DFT results

According to PBEsol on r²SCAN geometries, potassium at the aluminum position (KAl) in tetragonal CuAl2 [I4/mcm] (remark: not checked against measurements) has a defect formation energy of dissolved K, chemical potentials fixed by bulk K and bulk Al of 2.63 eV.

According to rev-vdW-DF2 on r²SCAN+rVV10 geometries, one Xe atom in amorphous SiBCN with 8 at.% H (Si28B24N54C8H10 model) (lowest-energy site in one cell, centered 2.94 Å from the nearest atom of the pristine glass, shortest contact Xe–H 2.95 Å) (remark: not checked against measurements; the glass is a bond-switching model) has a dissolution energy (referenced to the free gas, negative if favorable) of -0.53 eV.

According to PBEsol on r²SCAN geometries, interstitial Cs in amorphous Si2N2O (charge q = +1, EF − E_VBM = Eg/2, mean of the per-cell minimum-energy sites) (remark: not checked against measurements; a learned potential made the glass; the guest binds to a flaw of the glass in some cells; the glass settled further in some cells) has a solution energy referenced to bulk Cs of -0.94 eV and a solution energy referenced to the isolated Cs atom of -1.71 eV.

At the PBEsol on r²SCAN geometries level, the vanadium interstitial in hexagonal Ti2AlN [P63/mmc] (remark: not checked against measurements) shows a solution energy of V relative to bulk V of 3.32 eV.

According to HSE06 on r²SCAN geometries, interstitial Co in amorphous LaAlO3 (charge q = +3, EF − E_VBM = Eg/2, mean of the per-cell minimum-energy sites) (remark: not checked against measurements; a learned potential made the glass) has a solution energy referenced to the isolated Co atom of -2.32 eV.

At the r²SCAN+rVV10 on rescaled r²SCAN geometries level, the boron interstitial (B_i) in cubic ZrC [Fm-3m] (energetically preferred site, surrounded by 3 C and 1 Zr, B chemical potential from rhombohedral α-B) (remark: not checked against measurements) shows a dissolution energy neglecting zero-point vibrations of 2.56 eV.

At the r2SCAN level, Ta on Nb's site in Nb2N [P-31m] (rich limits set by the pure elements or spontaneous vacancies, ignoring other compounds) (remark: not checked against measurements) shows a solution energy of Ta under Nb-rich conditions, relative to bulk Ta of 0.01 eV and a solution energy of Ta under N-rich conditions, relative to bulk Ta of -1.56 eV.

According to HSE06 on r²SCAN geometries, an extra Mg atom in amorphous Si4O5N2 (charge +2, Fermi level at mid-gap, mean over cells' lowest sites) (remark: not checked against measurements; a learned potential made the glass) has a solution energy referenced to the isolated Mg atom of -1.27 eV.

At the optB86b-vdW on r²SCAN geometries level, iron at the nitrogen position (FeN) in tetragonal Nb4N3 [I4/mmm] (most stable of the symmetry-inequivalent sites, chemical-potential limits from the pure elements or the onset of spontaneous vacancies, other compounds neglected) (remark: not checked against measurements) shows a solution energy of Fe under Nb-rich conditions, relative to bulk Fe of 2.81 eV and a solution energy of Fe under N-rich conditions, relative to bulk Fe of 5.49 eV.

At the RPBE on rescaled r²SCAN geometries level, the sulfur interstitial (S_i) in orthorhombic Ni2Si [Pnma] (energetically most favorable site, S supplied by H2S precursor, H2 given off) (remark: not checked against measurements; the small cell strains the interstitial, raising its energy) shows a dissolution energy neglecting zero-point vibrations of 4.39 eV and an impurity solution energy after r2SCAN zero-point correction of 4.32 eV.

According to PBEsol on r²SCAN geometries, a single Y interstitial in amorphous SiOₓ, x = 1.5 (charge q = +1, EF − E_VBM = Eg/2, mean of the per-cell minimum-energy sites) (remark: not checked against measurements; the glass is a bond-switching model; the glass settled further in some cells) has a solution energy referenced to bulk Y of -0.07 eV and a solution energy referenced to the isolated Y atom of -4.68 eV.

At the r2SCAN level, molybdenum at the zirconium position (MoZr) in orthorhombic ZrSi2 [Cmcm] (rich limits from the elemental reference phases or the onset of spontaneous vacancy formation, neglecting secondary compound phases) (remark: not checked against measurements) shows a solution energy of Mo under Zr-rich conditions, relative to bulk Mo of 1.93 eV and a solution energy of Mo under Si-rich conditions, relative to bulk Mo of 0.35 eV.

At the optB86b-vdW on r²SCAN geometries level, interstitial Pt in VN [P-6m2] (remark: not checked against measurements; it pushes an atom of V off its site) shows a solution energy of Pt relative to bulk Pt of 13.67 eV.

According to optB86b-vdW on r²SCAN geometries, the iron interstitial (Fe_i) in tetragonal Mo2N [I41/amd] (remark: not checked against measurements; the host's order may not be its lowest; the perfect host can distort, which makes this less sure) has a solution energy of Fe relative to bulk Fe of 3.00 eV.

At the r²SCAN+rVV10 on r²SCAN geometries level, borosilicate glass with 4 B per 15 Si and one extra La atom (charge q = +3, EF − E_VBM = Eg/2, mean of the per-cell minimum-energy sites) (remark: not checked against measurements; the glass is a bond-switching model) shows a solution energy referenced to bulk La of 0.27 eV and a solution energy referenced to the isolated La atom of -3.95 eV.

At the r²SCAN+rVV10 on rescaled r²SCAN geometries level, He at a vacancy trap on the Ti sublattice of hexagonal Ti2AlC [P63/mmc] (He next to 3 Ti, one Al atom moved from its own site to a site of Ti, including the vacancy's formation, He taken from He gas, removed Ti referred to the pure element) (remark: not checked against measurements) shows a dissolution energy neglecting zero-point vibrations of 5.23 eV and an impurity solution energy after r2SCAN zero-point correction of 5.29 eV.

According to PBEsol on r²SCAN geometries, scandium at the titanium position (ScTi) in hexagonal TiB2 [P6/mmm] (remark: not checked against measurements; may not be converged with the cell's size) has a defect formation energy of dissolved Sc, chemical potentials fixed by bulk Sc and bulk Ti of 0.65 eV.

At the r2SCAN level, the rhenium interstitial (Re_i) in cubic CoSi2 [Fm-3m] (remark: not checked against measurements) shows a solution energy of Re relative to bulk Re of 0.52 eV.

According to RPBE on r²SCAN geometries, antimony at the osmium position (SbOs) in cubic OsAl [Pm-3m] (remark: not checked against measurements) has a defect formation energy of dissolved Sb, chemical potentials fixed by bulk Sb and bulk Os of 1.78 eV.

According to r²SCAN+rVV10 on rescaled r²SCAN geometries, vacancy-trapped argon in cubic Pt [Fm-3m] (12-fold Pt-coordinated Ar, vacancy E_f included, Ar chemical potential set by Ar gas) (remark: not checked against measurements; run without spin, though r2SCAN would give the crystal moments) has a dissolution energy neglecting zero-point vibrations of 5.69 eV and an impurity solution energy after r2SCAN zero-point correction of 5.73 eV.

At the DD-PBE0 on r²SCAN geometries level, atomic Ti incorporated interstitially in silicon-rich a-SiN:H ([H] = 13 at.%) (net charge 0, mean of per-cell minimum-energy sites) (remark: not checked against measurements; the glass is a bond-switching model) shows a solution energy referenced to the isolated Ti atom of -4.01 eV.

According to r2SCAN, potassium at the aluminum position (KAl) in cubic PtAl2 [Fm-3m] (rich limits from the elemental reference phases or the onset of spontaneous vacancy formation, neglecting secondary compound phases) (remark: not checked against measurements) has a solution energy of K under Pt-rich conditions, relative to bulk K of 2.39 eV and a solution energy of K under Al-rich conditions, relative to bulk K of 3.84 eV.

According to r2SCAN, Re on Si's site in Pd2Si [P-62m] (the lowest of the inequivalent sites) (remark: not checked against measurements) has a defect formation energy of dissolved Re, chemical potentials fixed by bulk Re and bulk Si of 4.30 eV.

At the r²SCAN+rVV10 on r²SCAN geometries level, an extra nickel atom in phosphosilicate glass with a 1:8 P-to-Si ratio (net charge 0, mean of per-cell minimum-energy sites) (remark: not checked against measurements; the glass is a bond-switching model) shows a solution energy referenced to bulk Ni of 2.29 eV and a solution energy referenced to the isolated Ni atom of -2.56 eV.

At the RPBE on r²SCAN geometries level, platinum at the nitrogen position (PtN) in hexagonal Ta5N6 [P63/mcm] (remark: not checked against measurements) shows a dissolution energy of Pt with bulk Pt and N2 as reference states of 3.54 eV.

According to PBEsol on r²SCAN geometries, the tungsten interstitial (W_i) in cubic Ni3Si [Pm-3m] (remark: not checked against measurements; it pushes an atom of Ni off its site) has a solution energy of W relative to bulk W of 5.02 eV.

At the optB86b-vdW on r²SCAN geometries level, Be on a lattice site in silver [Fm-3m, no. 225] (remark: not checked against measurements) shows a solution energy of Be relative to bulk Be of 0.90 eV.

At the RPBE on rescaled r²SCAN geometries level, P at a vacancy trap on the Al sublattice of tetragonal Ru2Al3 [I4/mmm] (lowest-energy Al site, P coordinated by 5 Ru and 5 Al, vacancy formation energy included, P referenced to P2 gas and Al to the pure element) (remark: not checked against measurements) shows a dissolution energy neglecting zero-point vibrations of -0.80 eV and an impurity solution energy after r2SCAN zero-point correction of -0.76 eV.

At the r2SCAN level, osmium at the carbon position (OsC) in hexagonal Ta2AlC [P63/mmc] (remark: not checked against measurements; the whole cell distorts, so it may depend on the cell's size) shows a solution energy of Os relative to bulk Os and diamond of 6.02 eV.

At the optB86b-vdW on r²SCAN geometries level, zinc at the aluminum position (ZnAl) in trigonal Ni2Al3 [P-3m1] (lowest-energy inequivalent site) (remark: not checked against measurements) shows a defect formation energy of dissolved Zn, chemical potentials fixed by bulk Zn and bulk Al of 0.78 eV.

According to r²SCAN+rVV10 on rescaled r²SCAN geometries, interstitial P in RhSi [Pnma] (most stable site, P taken from P2 gas) (remark: not checked against measurements; the lowest interstitial has a host atom off its site, which may take a high barrier to reach; in the undisturbed crystal it would dissolve less, bind to vacancies more strongly and perhaps move faster) has a dissolution energy neglecting zero-point vibrations of 1.40 eV and an impurity solution energy after r2SCAN zero-point correction of 1.43 eV.

According to PBEsol on r²SCAN geometries, indium at the titanium position (InTi) in tetragonal Ti2CN [I41/amd] (ordered alloy) (remark: not checked against measurements) has a defect formation energy of dissolved In, chemical potentials fixed by bulk In and bulk Ti of 6.33 eV.